Simulation summary

With PET-MAD-S 1.6 (machine-learned potential), we obtain for Cs2Mg2AsSb [P4mm] a C44 of 12.48 GPa, a Voigt-Reuss-Hill Poisson ratio ν_VRH of 0.201, a longitudinal sound speed in the polycrystalline material of 3.093 km/s, a vt (polycrystal) of 1.892 km/s and a Debye temperature (elastic) of 193.1 K.